Simulation summary

RuP3O9 [C2/c] / r²SCAN / avg. Bader charge (Ru) 1.76 e / avg. Bader charge (P) 3.91 e / avg. Bader charge (O) -1.50 e
Hf3Rh2Sn3 [#189] / r²SCAN / avg. Bader charge (Hf) 1.55 e / avg. Bader charge (Rh) -1.54 e / avg. Bader charge (Sn) -0.53 e
Zr5Ga3S [#193] / r²SCAN / avg. Bader charge (Zr) 1.27 e / avg. Bader charge (Ga) -1.62 e / avg. Bader charge (S) -1.50 e
RbIn4Br5 [#87] / r2SCAN+rVV10 / avg. Bader charge (Rb) 0.83 e / avg. Bader charge (In) 0.71 e / avg. Bader charge (Br) -0.74 e
C11H11NO4 [#4] / r2SCAN+rVV10 / avg. Bader charge (C) 0.40 e / avg. Bader charge (H) 0.16 e / avg. Bader charge (O) -1.21 e / avg. Bader charge (N) -1.30 e
TlPuF4 [P4/mmm] / r2SCAN+U / avg. Bader charge (Tl) 0.89 e / avg. Bader charge (Pu) 2.35 e / avg. Bader charge (F) -0.81 e
Ta4Ru5In [#123] / r²SCAN / avg. Bader charge (Ta) 1.26 e / avg. Bader charge (Ru) -1.10 e / avg. Bader charge (In) 0.46 e
CsVPS5 [P-1] / r2SCAN+rVV10 / avg. Bader charge (Cs) 0.83 e / avg. Bader charge (V) 1.60 e / avg. Bader charge (P) 1.69 e / avg. Bader charge (S) -0.82 e